{"formula": "bare Ru(0001) slab", "case": "tetrakis(dimethylamido)hafnium adsorbed on a full inhibitor layer of benzotriazole (bound by benzotriazole → C6H5N3*; 1.9 per nm²), less one molecule per cell,, 1.57 nm² cell", "xc": "r2SCAN+rVV10", "minimum interatomic distance between Hf of the adsorbed molecule and Ru of the substrate surface [angstrom]": 3.11, "minimum interatomic distance between N of the adsorbed molecule and Ru of the substrate surface [angstrom]": 2.19, "precursor Hf height above the top non-hydrogen atom of the undisturbed layer [angstrom]": 0.6, "Bader charge of the adsorbate [e]": 0.10}